DFT results

ωB97M-V//ωB97X-D3(BJ) predicts that electron-impact dissociative attachment of MnI(CO)5 gas forming Mn(CO)5 and I⁻ (remark: not checked against measurements) has a thermochemical reaction threshold ΔE(0 K) of -0.55 eV.
r2SCAN+rVV10+SOC predicts that substitutional H on the S site in freestanding GaS monolayer (remark: such values missed their lab check) has a trap level E_t − E_v (+/0) of 1.26 eV, a trap depth E_c − E_t (+/0) of 1.54 eV, a CTL (+1/0) w.r.t. vacuum of -5.23 eV, a trap level E_t − E_v (0/-) of 1.68 eV, a trap depth E_c − E_t (0/-) of 1.12 eV and a CTL (0/-1) w.r.t. vacuum of -4.81 eV.
rev-vdW-DF2 gives CCHCHCCHCHCHCO* → CHCHCHCCHCHC* + CO* on Rh(211) (remark: not checked against measurements) a ΔE_rxn (species adsorbed separately) of -1.10 eV.
HISS gives an O vacancy holding one H in amorphous In-Zn oxide (In:Zn = 1:3) (remark: a learned potential made the glass; not checked against measurements; in r2SCAN it would probably ionise first at some sites) a σ(E_m,min) over sites, metal-bound H → OH, q = +1 of 0.30 eV.
r²SCAN gives interstitial N in monoclinic HfO2 in P21/c (charge +3, C1 symmetry, local vibrational mode: the highest of 3, mainly a stretch of O-N) a fractional contribution of the defect's nitrogen atom to the kinetic energy of the mode of 0.58, a fractional contribution to the kinetic energy of the mode from one oxygen atom located 1.26 Å from the defect nitrogen of 0.38 and a fractional contribution to the kinetic energy of the mode from one oxygen atom located 1.28 Å from the defect nitrogen of 0.04.
r2SCAN-D4//ωB97X-D3(BJ) predicts that gaseous HfF(NH3)⁻ (triplet, anion of: amminefluorohafnium) (remark: the singlet is spin-contaminated, so the true gap is probably about twice this; a ground state's spin is unsure; more diffuse functions might bind the anion more) has a ΔE_elec(singlet − triplet) of 0.01 eV.
r²SCAN gives In2IrLi in Fm-3m, #225 (remark: not checked against measurements) a resistivity–mean free path product, constant-λ approximation of 9.74 ×10⁻¹⁶ Ω m².
DD-RSH-CAM predicts that Cr on In's site in zinc-blende InAs in F-43m (remark: this method missed its lab check on levels) has a ZPL energy for hole capture by the -1 charge state of 0.31 eV, a lattice relaxation energy for hole capture by the -1 charge state of 0.12 eV, an avg. phonon energy (h⁺ capture at q = -1) of 18 meV, a lower bound to the Huang-Rhys S factor for hole capture at a centre in charge state -1 of 6.7, a classical barrier for nonradiative hole capture in charge state -1 of 0.08 eV and a peak emission energy E_em for hole capture at charge -1 (if radiative) of 0.19 eV.